Nb₃Ru (Fm-3m, No. 225), at 15 GPa; DFT (PBEsol); cell volume per atom: 15.3 A^3/atom